First-principles data

## Hf2TiSiO8 [P2/m], at 3 GPa
DFT-r2SCAN results
volume: 10.6 Å³/atom